Crystal & Symmetry & Case & Functional & Remark & Result \\
\hline
cubic perovskite SrNbO3 & Pm-3m & dilute Ir solute & r²SCAN & it replaces O & E$_{sol}$ at the solubility limit 5.48 eV; solute-induced volume change 16.4 Å³ per solute atom \\
monoclinic GeSiS$_3$ & P2$_1$/c, #14 & silicon self-interstitial (Si$_{\mathrm{i}}$) & r²SCAN+rVV10 with HSE06 band edges & - & number of unpaired electrons in the +3 charge state 1; number of unpaired electrons in the +2 charge state 0.00; number of unpaired electrons in the 0 charge state 0.00; number of unpaired electrons in the -1 charge state 1; number of unpaired electrons in the -2 charge state 0.00 \\
4H-SiC & P63mc & Mg on Si's site next to Si on C's site & r²SCAN & - & binding energy E$_b$ (> 0 is attractive) for (Mg$_{\mathrm{Si}}$–Si$_{\mathrm{C}}$) (q = 0) formed from Mg$_{\mathrm{Si}}$ (q = 0) + Si$_{\mathrm{C}}$ (q = 0) 1.41 eV; binding energy E$_b$ (> 0 is attractive) for (Mg$_{\mathrm{Si}}$–Si$_{\mathrm{C}}$) (q = -1) formed from Mg$_{\mathrm{Si}}$ (q = -1) + Si$_{\mathrm{C}}$ (q = 0) 0.72 eV; binding energy E$_b$ (> 0 is attractive) for (Mg$_{\mathrm{Si}}$–Si$_{\mathrm{C}}$) (q = -2) formed from Mg$_{\mathrm{Si}}$ (q = -2) + Si$_{\mathrm{C}}$ (q = 0) -0.43 eV \\
(10$\bar{1}$)-oriented monoclinic NdSBr surface & P2$_1$/c, #14 & top layer Br, then Nd & r²SCAN+rVV10 & - & γ$_{surf}$ 0.64 J/m2 \\
(110)-oriented cubic FeMn$_2$Ge surface & F$\bar{4}$3m, #216 & top layer FeMn2Ge, then FeMn2Ge & r²SCAN & - & isotropic part of the surface stress tensor (positive for tension) 1.2 N/m \\
trigonal Zn$_4$MgO$_5$ & P3m1, #156 & magnesium self-interstitial (Mg$_{\mathrm{i}}$), growth conditions giving the lowest defect formation energy & r²SCAN with HSE06 band edges & further charges may be stable & E$_f$(q = +2, E$_F$ = E$_{VBM}$) -1.58 eV; E$_f$(q = +1, E$_F$ = E$_{VBM}$) 0.92 eV; E$_f$(q = 0, E$_F$ = E$_{VBM}$) 3.59 eV \\
(10$\bar{1}$4)-oriented rhombohedral TbTlSe$_2$ surface & R$\bar{3}$m, #166 & top layer Se, then TlTb, from the bulk band edges & r²SCAN+rVV10 & 4f levels left out & EA 2.80 eV \\
(101)-oriented tetragonal Ga$_2$GeS surface & I$\bar{4}$2d, #122 & top layer half a layer of Ga, then S, Ga and S, from the bulk band edges & r²SCAN & - & ionization potential 4.99 eV \\
(101)-oriented orthorhombic SmSeO$_3$Cl surface & Pnma, #62 & top layer O, then Se, from the bulk band edges & r²SCAN & 4f levels left out & ionization potential 7.85 eV \\
tetragonal Cd$_2$OSe & I$\bar{4}$2d, #122 & interstitial hydrogen atom (H$_{\mathrm{i}}$) & HSE06 & - & transition level ε(+1/0) measured from the VBM 0.84 eV; transition level ε(+1/0) measured down from the CBM 0.00 eV \\
(111)-oriented monoclinic iron monoxide surface & C2/m, #12 & top layer FeO, then FeO & r²SCAN+U & - & γ$_{surf}$ 1.52 J/m2 \\
alpha-PbO2-type germanium(IV) oxide & - & carbon at the oxygen position (CO), growth conditions giving the lowest defect formation energy & r²SCAN with HSE06 band edges & further charges may be stable & energy of defect formation with the Fermi level at the gap centre 4.08 eV \\
(21$\bar{3}$0)-oriented trigonal BaBAsO$_5$ surface & P3$_1$21, #152 & top layer O (out of BO$_2$), then O (out of BO$_2$), BaAsO (out of Ba$_2$BAs$_2$O), O, O, BaAs (out of BaAsO), BO (out of BO$_2$), O, O, O, 2 O, BO$_2$, BaBAsO (out of Ba$_2$BAs$_2$O), O, O, BaAs (out of BaAsO) and BO$_2$, from the bulk band edges & r²SCAN & - & ionization potential 7.27 eV \\
orthorhombic GaY$_3$S$_6$ & Cmc2$_1$, #36 & silicon at the gallium position (SiGa) & HSE06 & - & transition level ε(+1/-1) measured from the VBM 2.74 eV; transition level ε(+1/-1) measured down from the CBM 0.35 eV \\
(20$\bar{1}$)-oriented monoclinic vanadium diarsenide surface & C2/m, #12 & top layer As, then As and V & r²SCAN & - & work function 5.00 eV \\
monoclinic dibismuth triselenide & C2/m, #12 & zirconium at the bismuth position (ZrBi), crystallographic site 4i, (x, y, z) = (0.23, 0, 0.7) & HSE06 & - & transition level ε(+1/0) measured from the VBM 0.84 eV; transition level ε(+1/0) measured down from the CBM 0.00 eV \\
sphalerite (zinc monosulfide) & - & chlorine at the sulfur position paired with a sulfur-site vacancy (ClS–VS) & HSE06 & the host may rearrange around Cl_S–v_S(-1) & total magnetic moment in charge state -1 0 μ_B \\
hexagonal trisilicon tetranitride & P6$_3$/m, #176 & calcium diffusing interstitially, β-phase, +2 charge state & HSE06 & - & ΔE$_m$ ([0 0 1] direction) 0.14 eV \\
triclinic lithium ditungstate & P$\bar{1}$, #2 & neutral oxygen-site vacancy (VO), 2i site at (0.18, 0.91, 0.57), O-rich conditions & r²SCAN & - & unrelaxed defect formation energy 5.36 eV; change in net magnetisation 0.0 μ_B \\
CsPbPSe4 & Pnma & (100) surface, ending in Cs over Se, from the bulk band edges & r²SCAN+rVV10 & - & ionization potential 3.80 eV \\
monoclinic RaCl$_4$ & C2/m, #12 & - & r²SCAN+rVV10 & - & calculated direct band gap with SOC 2.94 eV \\
TiRhSi & Pnma & neutral Ti vacancy, Ti-rich & r²SCAN & - & formation energy 3.34 eV \\
ZrS3 & Cmcm & (170) surface, ending in S over S, Zr, S, S, S, S, Zr, S and Zr & r²SCAN+rVV10 & - & displacement of surface sulfur atoms away from the middle of the slab -0.27 angstrom \\
monoclinic HfO2 & P21/c & N on O's site next to interstitial F & HSE06 & N_O–F_i(+3) can rearrange into a lower defect; the host may rearrange around N_O–F_i(+3); N_O–F_i can rearrange into a lower defect; F_i can rearrange into a lower defect & binding energy E$_b$ (> 0 is attractive) for (N$_{\mathrm{O}}$–F$_{\mathrm{i}}$) (q = +3) formed from N$_{\mathrm{O}}$ (q = +4) + F$_{\mathrm{i}}$ (q = -1) 2.33 eV \\